Simulation summary

crystal & space group & system & method & remark & formation energy (EF = Eg/2) [eV] \\
\hline
beta-BeO & - & nitrogen substitutional on oxygen, Δμ at the growth limit of lowest defect ΔHf & r2SCAN with HSE06 band edges & - & 1.04 \\
monoclinic WO3 & No. 14 & tantalum substitutional on tungsten, Wyck. 4e, frac. coords 0.03 0.03 0.28, defect's lowest-energy growth limit & r2SCAN with HSE06 band edges & - & 1.20 \\
bismuth tantalum oxide (Bi3TaO7) & No. 2 & antisite tantalum on the bismuth sublattice, 2i site, fractional coordinates 0.49, 0.01, 0.76, growth regime where this defect forms most readily & r2SCAN with HSE06 band edges & - & 0.45 \\
ordered Mg0.25Cd0.75Se & No. 215 & interstitial cadmium, Δμ at the growth limit of lowest defect ΔHf & r2SCAN+rVV10 with HSE06 band edges & further charges may be stable & 0.44 \\